DFT results

With rev-vdW-DF2, we obtain for CH3C(C)CHC(CH3)CHO* → CH3C(C)CHC(CH3)CO* + H* on Ru(0001) (remark: not checked against measurements) a reaction energy (each species adsorbed separately) of -0.69 eV.
Calculations on the formation of Al(CH3CH(CH2)CH3)2Br* and ScBr2* from Al(CH3CH(CH2)CH3)2* and ScBr3* on the Al/Sc termination of Al3Sc(111) with harmonic transition-state theory on optB88-vdW//rev-vdW-DF2 (remark: the same calculation in rev-vdW-DF2 missed its lab check on barriers; no saddle was found on the path) yield a log10 of the forward rate constant in s⁻¹ (200 °C, per site at unit coverages) of 3.9, a log10 of the forward rate constant in s⁻¹ (300 °C, per site at unit coverages) of 5.5, a log10 of the forward rate constant in s⁻¹ (400 °C, per site at unit coverages) of 6.6 and a log10 of the backward rate constant in s⁻¹ (300 °C, per site at unit coverages) of 13.1.
With r2SCAN, we obtain for HfNiGa in P-62m a lattice constant a of 6.818 Å and a lattice constant c of 3.389 Å.
With rev-vdW-DF2, we obtain for the reaction Rh(acac)(cod)(g) + 63/2 O3(g) → Rh(s) + 11 CO2(g) + 2 CO(g) + 63/2 O2(g) + 19/2 H2O(g) (acac: acetylacetonate, cod: 1,5-cyclooctadiene) (remark: this method missed its lab check, putting depositions too far uphill) an electronic reaction energy of -103.97 eV, a reaction free energy with each gas at 1 bar (200 °C) of -118.91 eV, a reaction free energy with each gas at 1 bar (300 °C) of -122.09 eV and a reaction free energy with each gas at 1 bar (400 °C) of -125.19 eV.
With rev-vdW-DF2, we obtain for the reaction HCOOH* → COOH* + H* on Mo(110) precovered with 8.9 Cl per nm² (1.12 nm² cell) (remark: this method missed its lab check on clean surfaces' barriers; the layer rearranges into a higher form than its reference, and a lower one may exist; it binds differently on the clean surface) an energy of the transition state less that on the clean surface, both relative to the gas of 2.21 eV.
With r2SCAN, we obtain for an O atom (bonded to 2 In and 1 Ga; 1.79 Å from the defect) at an O vacancy holding two H (charge +2; as one H on metal and a hydroxyl; the missing O was bonded to 3 In and 1 Zn; nearest metals In at 2.1 Å, In at 2.1 Å, In at 2.6 Å, Zn at 2.7 Å and Ga at 3.2 Å) in amorphous InGaZnO4 (cooled at 3 K/ps) (remark: such values missed their lab check; a learned potential made the glass) a quadrupole coupling C_Q of ¹⁷O of 3.21 MHz and a field-gradient asymmetry η of 0.27.
With r²SCAN-D4//ωB97X-D3(BJ) (ωB97X-V for some structures), we obtain for an intermediate of the gas-phase ligand exchange WOF4 + Al(CH3)3 → WO(CH3)F3 + Al(CH3)2F (singlet, with both the old and the new bonds) (remark: not checked against measurements) an enthalpy at 298 K relative to the separated reactants of -73.9 kJ/mol.
Calculations on C on O's site near the interface of amorphous SiO2 on amorphous InGaZnO4 (model 2) (6.6 Å into the amorphous InGaZnO4 from interface 1) with TASK (remark: one site in one model; a metastable level in HSE06; the glass itself may hold the carrier; includes a wider rearrangement of the stack; the same calculation in HSE06 missed its lab check) yield a transition level above valence band of amorphous InGaZnO4 (+1/0) of 1.49 eV.
With HSE06 on r²SCAN geometries, we obtain for an O atom (bonded to 3 In and 1 Ga at 1.97 to 2.22 Å) in In-Ga-Zn oxide (amorphous, 2:1:1 metal atomic ratio) (pristine, quenched model 6) (remark: such values missed their lab check; a learned potential made the glass) a quadrupole coupling C_Q of ¹⁷O of 3.69 MHz.
With rev-vdW-DF2//r²SCAN+rVV10, we obtain for the reaction GaCl3(g) → GaCl2* + Cl* (dissociative adsorption) at two bonded surface atoms (bare Si and bare Si) on H/Si(110) surface, H-covered everywhere but the reaction site (1.25 nm² supercell) (remark: not checked against measurements) a reaction energy (from the separated reactants to the product) of -2.67 eV.
With ωB97M-V/SMD//B3LYP-D4 with no outer waters, we obtain for the aqueous conversion of [Ru(HO2)2(OH)2(H2O)2] (octahedral, triplet, ligand bound by 2 O, protonated at O ×2) to [Ru(HO2)(O2)(OH)(H2O)2] (trigonal bipyramidal, singlet, ligand bound by 2 O, protonated at O) (balanced by liquid water; ligand, in any protonation state: peroxide) (remark: not checked against measurements) a standard Gibbs energy change at 25 °C of 19.5 kJ/mol.
Calculations on Si on N's site in β-Si3N4 in P63/m (charge +2, spin 1/2, on the N site with 3 Si at a mean 1.73 Å, about C1 symmetry, nucleus: Si with 4 N at 1.71 to 1.87 Å, 2.91 Å from the atom with the most spin) with PBEsol on HSE06 geometries (remark: the isotropic part lacks core polarization) yield an isotropic ²⁹Si hyperfine coupling a of -12.8 MHz and an axial ²⁹Si hyperfine coupling b (A∥ = a + 2b) of -1.02 MHz.
With r²SCAN with semicore states, we obtain for a Ga atom (bonded to 4 O at 1.82 to 1.85 Å) in In-Ga-Zn oxide (amorphous, 2:1:3 metal atomic ratio) (pristine, quenched model 2) (remark: such values missed their lab check; a learned potential made the glass; the sign means little, as η is near 1) a quadrupole coupling C_Q of ⁷¹Ga of -8.3 MHz.
With transition-state theory on optB88-vdW//r²SCAN+rVV10, we obtain for the reaction Mo(CO)6 → Mo(CO)5* + CO at a full inhibitor layer of ethanethiol (bound by EtSH + OH* → C2H5S* + H2O; 4.5 per nm²), less one molecule per cell, on amorphous Al2O3 film surface with an areal OH density of 7.2/nm² (supercell area 1.11 nm², p_gas = 10 Pa) (remark: not checked against measurements; one patch of a glass that a learned potential made; the slab has a lower form; with estimated vibrations) a log10 of the rate constant of the reaction from the adsorbed state in s⁻¹ (250 °C) of 0.4.
With ωB97X-D3(BJ), we obtain for the gas-phase ligand exchange Ru(MeCp)2 + AlH3 → RuH(MeCp) + AlH2(MeCp) a Ru-H distance (new bond in the first product) of 1.66 Å, a Ru-H Mayer bond order (new bond in the first product) of 0.91, a Hirshfeld charge on the Ru in the first product of 0.28 e, a Al-C distance (new bond in the second product) of 2.22 Å, a Al-C Mayer bond order (new bond in the second product) of 1.86 and a Hirshfeld charge on the Al in the second product of 0.39 e.
With scalar-relativistic r²SCAN, we obtain for an isolated Sc⁰–Cr⁰ atom pair (for the lowest-energy unrestricted determinant found) an expectation value of S² (1.8 Å apart) of 4.08 and an expectation value of S² (2 Å apart) of 4.60.
With ωB97M(2)//PBE0-D3(BJ), we obtain for the gas-phase reaction SiF3(NH2) → SiF2(NH2) + F a bond dissociation enthalpy at 298 K of 678.7 kJ/mol.
With ωB97M-V//ωB97X-D3(BJ), we obtain for the gas-phase dissociative electron attachment e⁻ + GeMe(vinyl) → GeMe + C2H3⁻ (remark: not checked against measurements) a thermochemical threshold energy at 0 K of 2.48 eV.
With scalar-relativistic r²SCAN, we obtain for an isolated B⁰–Cd⁰ atom pair (positive sign corresponds to δ+ on Cd, lowest electronic state obtained) a dipole moment (1.5 Å apart) of 1.89 D, a dipole moment (1.6 Å apart) of 2.14 D, a dipole moment (1.8 Å apart) of 1.52 D, a dipole moment (2 Å apart) of 1.62 D and a dipole moment (2.2 Å apart) of 1.72 D.
Calculations on the reaction O-H* + Zr(NEtMe)4 → O-Zr(NEtMe)3* + HNEtMe (first ligand exchange) on hydroxylated m-ZrO2(-111) with 4.5 bridging OH groups per nm² (1.33 nm² supercell) with HSE06-D3(BJ)//r²SCAN+rVV10 (remark: not checked against measurements) yield an adsorption energy before reaction (negative if bound) of -2.66 eV, a reaction energy (from the separated reactants to the separated products) of -2.60 eV, a reaction energy (from the separated reactants to the separated products, at the best site found) of -3.57 eV, a reaction energy (from the separated reactants to the adsorbed products, before desorption) of -3.23 eV and a desorption energy of the gaseous product of 0.62 eV.
With transition-state theory on rev-vdW-DF2//r²SCAN+rVV10, we obtain for HfI4 adsorbed on a full inhibitor layer of aniline (bound by aniline + OH* → C6H6N* + H2O; 4.2 per nm²), less one molecule per cell, on amorphous HfO2 with 6.7 OH per nm² (1.19 nm² cell, gas at 10 Pa) (remark: not checked against measurements; one patch of a glass that a learned potential made; with estimated vibrations) a log10 of the equilibrium fractional coverage by the intact molecule, ignoring reactions (250 °C) of -9.7.
With r2SCAN, we obtain for off-center P on the W site in WSi2 in I4/mmm a relaxation volume (225-site supercell) of 6.6 Å³, a distance from the defect atom to the nearest Si atom of 2.26 Å, a displacement of the P defect atom from the center of its site of 0.72 Å and a Bader charge of the P defect atom of -1.41 e.
Calculations on a Si dangling bond (backed by one Ge, one O and one Si) near the interface of HfO2/SiO2 on Si0.75Ge0.25(001) strained to Si (0.6 Å into the Si0.75Ge0.25 from interface 1, the upper (001) face of Si0.75Ge0.25 against SiO2, total charge +1, reaction: Si-H + H in a bond of the channel → bare Si + H2) with r²SCAN + transition-state theory with a kT/h prefactor (remark: one path at one site in one model; the same calculation in HSE06 missed its lab check) yield a log10 of the zero-point-corrected forward rate per second (at 125 °C) of 3.7, a log10 of the zero-point-corrected forward rate per second (at 400 °C) of 7.7, a log10 of the zero-point-corrected reverse rate per second (at 125 °C) of 3.5 and a log10 of the zero-point-corrected reverse rate per second (at 400 °C) of 7.6.
Calculations on an isolated O⁰–Si⁰ atom pair (lowest electronic state found, head-on collision, vs. center-of-mass energy) with scalar-relativistic r²SCAN (remark: not checked against measurements) yield a distance of closest approach (at 1000 eV) of 0.3178 Å and a distance of closest approach (at 3000 eV) of 0.1874 Å.
With transition-state theory on HSE06-D3(BJ) on r²SCAN+rVV10 geometries, we obtain for a single Ar atom on free-standing nanoporous graphene (one hexagon of six C atoms removed, 6 pore-edge atoms substituted by O) (remark: not checked against measurements; rough, by a factor of ten or more; no tunnelling) a log10 of the rate of crossing the barrier through the sheet in s⁻¹ (per opening, from the gas at 1 bar, 25 °C) of -0.3 and a log10 of the rate of crossing the barrier through the sheet in s⁻¹ (per opening, from the gas at 1 bar, 400 °C) of 3.4.
With transition-state theory on HSE06-D3(BJ)//r²SCAN+rVV10, we obtain for SiH4 adsorbed on hydrogen-passivated Si0.5Ge0.5(100)-(2×1) surface with a single H on every dimer atom (supercell area 1.22 nm², p_gas = 10 Pa) (remark: not checked against measurements; one random arrangement of the alloy) a log10 of the equilibrium fractional coverage by the intact molecule, ignoring reactions (250 °C) of -7.2.
Calculations on TiO2 (anatase, 8 f.u.) with Ti partially replaced by 4 Sc and 4 Sb (minimum-energy configuration among those examined, no residual stress, sp. gr. I-4m2, anatase parent-cell axes (a ≤ b)) with PBEsol (remark: the same calculation in PBEsol on the r2SCAN+rVV10 structure missed its lab check) yield an optical permittivity along a of 4.21, an optical permittivity along b of 4.21 and an optical permittivity along c of 4.13.
Calculations on C_O in alpha-quartz SiO2 in P3221 (q = -2) with r2SCAN yield a Bader charge of O (one atom 3.3 Å from the defect's centre, the lower in value of 2 sorts there) of -1.63 e, a Bader charge of O (one atom 3.3 Å from the defect's centre, the higher in value of 2 sorts there) of -1.54 e, a Bader charge of O (one atom 3.7 Å from the defect's centre) of -1.63 e, a Bader charge of O (one atom 3.9 Å from the defect's centre) of -1.63 e, a Bader charge of O (one atom 4.3 Å from the defect's centre) of -1.62 e and a Bader charge of O (one atom 4.4 Å from the defect's centre) of -1.62 e.
With r²SCAN+rVV10, we obtain for the reaction HfCpCl3 → Hf(C5H5)Cl2* + Cl* (HfCpCl3 = trichloro(cyclopentadienyl)hafnium) on bare W(110) slab (surface cell area 1.13 nm²) (remark: not checked against measurements) a reaction energy (from the separated reactants to the adsorbed products) of -3.40 eV.
Calculations on the reaction Hf(C2H5)* + 3 F* → HfF3(C2H5)(g) at the added Hf atom (originally bonded to 6 F) on HfF4(100) with one added HfF4 unit (1.52 nm² cell) with rev-vdW-DF2//r²SCAN+rVV10 (remark: not checked against measurements) yield a desorption energy of the etch product of 1.32 eV.
Calculations on Ti_Ni in fluorite-type NiSi2 with PBEsol (remark: not checked against measurements) yield a change in formation energy at a hydrostatic volume change of -1.5% of 162 meV, a change in formation energy at a hydrostatic volume change of +1.5% of -158 meV, a change in formation energy at -2% biaxial strain in the (001) plane of 193 meV, a change in formation energy at +2% biaxial strain in the (001) plane of -67 meV, a change in formation energy at -1% strain under uniaxial stress along [100] of 26 meV and a change in formation energy at +1% strain under uniaxial stress along [100] of -10 meV.
With LAK on r²SCAN geometries, we obtain for an H atom (neighbours In at 1.78 Å (which has 4 O); nearest O at 2.58 and 2.73 Å) at interstitial H (charge -1; as H on metal; nearest metals In at 1.8 Å, In at 2.6 Å, In at 3.2 Å, In at 3.4 Å and Ga at 3.4 Å) in In-Ga-Zn oxide (amorphous, 1:2:1 metal atomic ratio) (remark: such values missed their lab check, which had only other elements; a learned potential made the glass; usually not the lowest form at this charge) a quadrupole coupling C_Q of ²H of 0.050 MHz and a field-gradient asymmetry η of 0.10.